Simulation summary

At the RPBE at r2SCAN's lattice level, Zn-site Ag neighboring Zn-site Si (AgZn–SiZn) in wurtzite zinc oxide (C1-symmetric defect with net charge +2) shows a mean distance from Si to 4 O neighbours (for the defect's Si) of 1.664 Å.